| Formula | Symmetry | System | observed | Method | Remark | Result |
|---|---|---|---|---|---|---|
| TaMoSe3Te | P3m1 | neutral O interstitial, 24-atom cell | - | r2SCAN+rVV10 | doubtful: the average over energy may be far from the value at the Fermi level itself, and can even change the other way | mean density of states in a window of roughly ±0.4 eV centred on E_F 0.406 states/eV per atom |
| 1T-NiTe2 | P-3m1 | - | formation enthalpy = -21 kcal/mol (298 K) | PBEsol | doubtful: it includes the strain energy of another functional's geometry | formation energy -0.26 eV per atom |
| BaGa3Sn2 | P-3m1 | - | - | rVV10 | doubtful | mean density of states in a window of roughly ±0.4 eV centred on E_F 0.379 states/eV per atom |
| AlB2N3 | Cm | - | - | LDA | - | calculated bandgap energy 2.60 eV |
| ordered Si0.5Ge0.5 | Imm2 | (010)-oriented surface, 19.4 Å film with H-terminated surfaces | - | RPBE | - | IP 4.27 eV |
| 4H-tin disulfide | - | 2D sheet, 1-layer | - | PBE+D3(BJ) | - | cleavage energy E_cl 0.31 J m-2 |
| Sc2AlIn3N6 | C2/m | (010)-oriented surface, 4.8 Å thick film | - | LDA | - | electron work function 3.87 eV |
| rocksalt hafnium nitride | - | - | - | PBEsol | - | mean density of states in a window of roughly ±0.4 eV centred on E_F 0.295 states/eV per atom |
| SiO2 | - | (001) film, about 9 Å thick, with Se for the outermost O | - | r²SCAN | - | CBM depth below vacuum 3.91 eV |
| Mo3C2P | R32 | neutral Vac_{Mo}, 24-site supercell | - | PBEsol | - | mean density of states in a window of roughly ±0.4 eV centred on E_F 0.400 states/eV per atom |
| Bi4Sb2STe8 | P-1 | Mg_{Bi} (next to 2 S and 4 Te), 1 of 8 replaced | - | LDA | doubtful: it includes the strain energy of another functional's geometry | substitutional energy -1.01 eV |
| β-diplatinum silicide | - | - | - | PBEsol | - | mean density of states in a window of roughly ±0.4 eV centred on E_F 0.214 states/eV per atom |
| ordered PtGe0.5Si0.5 | P21/m | (010)-oriented surface, 3.6 Å thick film | - | PBEsol | - | electron work function 4.86 eV |
| TiCrP | P-62m | (10-10) surface, 16.6 Å film | - | r²SCAN | doubtful | electron work function 3.97 eV |
| ordered NbAs0.5P0.5 | Imm2 | - | - | SCAN | doubtful | mean density of states in a window of roughly ±0.2 eV centred on E_F 0.156 states/eV per atom; ⟨v_F⟩ 3.339 10⁵ m/s |
| LaPt3Ga2 | P6/mmm | Al_{Ga}, 8.33% Al substitution | - | r²SCAN | doubtful | mean density of states in a window of roughly ±0.4 eV centred on E_F 0.364 states/eV per atom |